ZrMoGe4 (space group Cmmm) / HSE06 / density of states within about 0.2 eV of the Fermi energy 0.312 states/eV per atom